Computed values

formula; space group; case; functional; remark; result
Si(001)-2×1 with all other surface sites capped by H; -; band of the antisymmetric Si-H stretch of SiH3 bonded to Ge (2 modes per cell) at the reacting site after the step Si2H6(g) → SiH3* + SiH3* (at the two atoms of one dimer (bare Si and bare Ge)), 2.4 nm² cell; GGA-PBEsol; the product may have lower forms; intensity-weighted centroid of the harmonic frequencies 2153 cm^-1
non-crystalline InGaZnO4; -; "O atom (bonded to 1 Ga and 2 Zn; 2.58 Å from the defect) at interstitial H (charge -1; as H on metal; nearest metals Ga at 1.7 Å, Zn at 1.7 Å, Zn at 2.8 Å, Ga at 3.1 Å and Zn at 3.2 Å)"; r²SCAN; "such values missed their lab check; a learned potential made the glass; usually not the lowest form at this charge"; "¹⁷O quadrupole coupling constant (C_Q) -4.48 MHz; quadrupolar asymmetry 0.38"
reaction MoCp(CO)2(NO)* + O* → Mo(cyclo[CCHCHCHCH])(CO)2(NO)* + OH* on Mo(111); -; -; RPBE//rev-vdW-DF2; this method puts whole depositions too far uphill; ΔrE for separately adsorbed species 0.68 eV
AlN (wurtzite), Dy content 33.3% of cation sites; -; stress-free, one quasi-random Al32Dy16N48 cell, uniform polarization reversal through the layered hexagonal structure; r²SCAN; "the same calculation in r2SCAN+rVV10 missed its lab check; real films switch at far lower fields"; "ideal coercive field from the steepest point of the switching energy profile, forward 24.9 MV/cm; theoretical intrinsic coercivity from the steepest slope of the polarization-reversal path, backward 27.0 MV/cm"
reaction N2* → 2 N* on Ni/Si-terminated NiSi(010) (axes b < a < c); -; -; RPBE//rev-vdW-DF2; a much lower path may exist; "ETS − EIS, with the adsorbed reactant as initial state 1.92 eV; ETS relative to the gas-phase reactant 1.96 eV"
AuAl; P21/m; aluminum interstitial, Al-Al dumbbell on Al's site, oriented about ⟨010⟩, cell with β = 92°; PBEsol + dilute-defect thermodynamics; not checked against measurements; "Arrhenius formation energy at 300 °C at exact stoichiometry 2.08 eV; Arrhenius formation energy at 300 °C in Al-rich material (0.2 at.% excess Al) 1.60 eV; Arrhenius formation energy at 300 °C in Au-rich material (0.2 at.% excess Au) 2.57 eV"
reaction InF2(g) + e⁻ → InF⁺(g) + F(g) + 2e⁻; -; -; B2GP-PLYP-D3(BJ)//ωB97X-D3(BJ); not checked against measurements; 0 K thermochemical threshold energy 12.51 eV
the aqueous half-reaction [RuO2F(OH)(H2O)] + H2O + 2 e⁻ ⇌ [RuF(OH)5]²⁻; -; -; ωB97M-V/SMD//B3LYP-D4 with 12 explicit outer waters; "the method's mean absolute error on like measurements is 0.19 V; a species may have a lower form"; standard reduction potential vs. SHE 1.09 V
wurtzite-structure Al0.75Sc0.25N containing 8.33 at.% zinc and 8.33 at.% silicon relative to total cations; -; stress-free, one quasi-random Al28Sc12Si4Zn4N48 cell; DFT-LDA; -; vL along c at constant D 8.82 km/s
CuAl2; I4/mcm; interstitial Cu; RPBE; the same calculation in r2SCAN missed its lab check on diffusion in compounds; "migration barrier in the basal plane 1.09 eV; activation energy for diffusion in the basal plane (formation + migration), stoichiometric crystal at 300 °C 2.10 eV; Em along c 0.58 eV; activation enthalpy for diffusion parallel to c, ΔHf + ΔHm, at stoichiometry and 300 °C 1.59 eV"
gas-phase dissociative electron attachment e⁻ + TeHEt → TeH⁻ + C2H5; -; -; ωB97M-V//ωB97X-D3(BJ); not checked against measurements; 0 K thermochemical threshold energy 0.13 eV
pristine tungsten (100) surface; -; one impact of a neutral 8 eV He atom, incident along the normal, on a line that passes 1.16 Å from W at the top and 1.63 Å from W at the top, slab at 0 K, depths below the host's highest atom, negative above it; r2SCAN molecular dynamics; one trajectory, not a mean; "Ek(slab) after 23.8 fs 0.65 eV; Ek(slab) after 28.3 fs 0.78 eV; Ek(slab) after 32.1 fs 0.79 eV; Ek(slab) after 35.7 fs 0.77 eV; Ek(slab) after 39.2 fs 0.74 eV; Ek(slab) after 42.7 fs 0.70 eV"
the gas-phase dissociation BH2Ph → BHPh + H; -; -; ωB97M-V//ωB97X-D3(BJ); not checked against measurements; dissociation energy at 0 K 4.56 eV
beta-Si3N4; P63/m; Si on N's site next to a vacancy of N, on the N site with 3 Si neighbours at a mean 1.73 Å and the N site with 3 Si neighbours at a mean 1.74 Å, net spin 0 μB at charge +2 and 1 μB at charge +1, in a metastable form at charge +1; HISS; such values missed their lab check; "reorganisation energy λ for q = +2, starting at the q = +1 equilibrium geometry 1.00 eV; Huang–Rhys factor in charge state +2, starting from the geometry of charge state +1 21; effective phonon energy ħΩ in charge state +2, along the +2/+1 configuration coordinate 40 meV; reorganisation energy λ for q = +1, starting at the q = +2 equilibrium geometry 1.01 eV; Huang–Rhys factor in charge state +1, starting from the geometry of charge state +2 21; effective phonon energy ħΩ in charge state +1, along the +2/+1 configuration coordinate 41 meV"
substitutional N on the O site in amorphous In-Zn-O (In:Zn = 1:3); -; at an O site originally bonded to Zn at 1.96 Å, Zn at 1.96 Å, Zn at 2.00 Å, Zn at 2.05 Å; r²SCAN; "a learned potential made the glass; not checked against measurements, and a related check on crystals missed; a single hole may be bound too weakly; one site in one model"; "(0/-) defect level below the bottom of the conduction band 0.41 eV; (0/-) defect level above the top of the valence band 0.60 eV"
4H-SiC; P63mc; carbon interstitial, 4H polytype, charge -1, spin 1/2, about Cs symmetry; r2SCAN on HSE06 geometries; -; "integrated spin density summed over all C sites 0.86 electrons; integrated spin density summed over all Si sites 0.14 electrons"
SiI2N(C(CH3)(NCH(CH3)2))(CH(CH3)2) adsorbed on Co/Si-terminated CoSi(100); -; -; RPBE//rev-vdW-DF2; "the same calculation in rev-vdW-DF2 missed its lab check; some starts fell apart, so it may be short-lived"; E_f vs. CH4(g), NH3(g), SiH4(g), HI(g) and H2(g) 6.91 eV
Zr–Ru pair (neutral atoms, isolated); -; lowest electronic state found, classical scattering by the repulsive part of the potential, by centre-of-mass energy; scalar-relativistic r2SCAN; not checked against measurements; "diffusion cross-section Q⁽¹⁾ at E = 100 eV 4.36 Å²; diffusion cross-section Q⁽¹⁾ at E = 300 eV 2.97 Å²; diffusion cross-section Q⁽¹⁾ at E = 1000 eV 1.74 Å²; diffusion cross-section Q⁽¹⁾ at E = 3000 eV 0.916 Å²"
Cs3Cu8Se6; C2/m; r2SCAN structure, axes b < c < a; LAK; -; ρλ product (constant mean free path, from the direction-averaged conductivity) 58.8 ×10⁻¹⁶ Ω m²
α-quartz GeO2; P3121; molybdenum interstitial; HSE; -; "Mo–O nearest-neighbour bond length for charge -1 1.87 Å; Mo–O nearest-neighbour bond length for charge -2 1.96 Å"
monoclinic ZrO2; P21/c; N on O's site next to interstitial H, charge -1, spin 1/2, on the O site with 3 Zr at a mean 2.09 Å, about C1 symmetry, nucleus: Zr with 6 O at 2.13 to 2.28 Å, 1 N at 2.17 Å and 1 H at 2.41 Å, with the most spin; PBEsol on HSE06 geometries; "hardly checked against measurements for such a metal; this charge is never the stable one; the orbital term is left out, and may be large; the isotropic part lacks core polarization"; ⁹¹Zr anisotropic hyperfine coupling constant b (A∥ = a + 2b) -6.86 MHz
Al3Sc; -; close-packed ledge of type A, with a fourfold microfacet, on (111)-oriented surfaces, L12 structure, unreconstructed, one layer high, from the vicinal (112) surface with terraces 6.7 Å wide, lowest-energy edge termination in PBEsol at midway chemical potentials, whose least coordinated atom is Sc with 7 neighbours, with 0.33 more Sc atoms per period than the crystal and its terraces would have; RPBE on rescaled PBEsol geometries; the same calculation in r2SCAN+rVV10 missed its lab check; "step formation energy per period at chemical potentials midway between the elemental limits 433 meV; formation energy per unit length of step edge (chemical potentials centered between the pure-element bounds) 74.0 meV/Å; step energy per repeat unit under Al-rich conditions (Δμ_Al = 0 relative to elemental Al) 723 meV; step energy per repeat unit under Sc-rich conditions (Δμ_Sc = 0 relative to elemental Sc) 144 meV"
Rh(acac)(CO) + CH3CH2I → Rh(C2H5)(acac)I(CO) (gas-phase oxidative addition); -; acac: acetylacetonate; ωB97X-D3(BJ); -; "entropy of reaction at 298 K and 1 bar -184.4 J/(mol K); change in zero-point energy on reaction 5.1 kJ mol⁻¹"
AlH(CH3)2Cl* + TiCl3* → Al(CH3)2Cl* + TiHCl3* on Al3Ti(110) (Al termination); -; -; harmonic transition-state theory on optB88-vdW//rev-vdW-DF2; "the same calculation in rev-vdW-DF2 missed its lab check on barriers; an adsorbate has partly split; further bonds break past the saddle"; log10 of the site-normalized backward rate constant in s⁻¹ at unit coverages, 300 °C 5.4